We ran rev-vdW-DF2 on the band of the antisymmetric N-C stretch of CH3 bonded to N (mixed with the rock of CH3 bonded to C; 2 modes per cell) at the reacting site after the step O-H* + Mo(NtBu)2(NMe2)2 → O-Mo(NtBu)2(NMe2)* + HNMe2 on Q³ α-cristobalite SiO2(101) surface (4.9 SiOH nm⁻²) (1.6 nm² surface cell) (remark: such values missed their lab check in r2SCAN+rVV10; the product may have lower forms) and found that its intensity-weighted centroid of the harmonic frequencies is 1146 1/cm.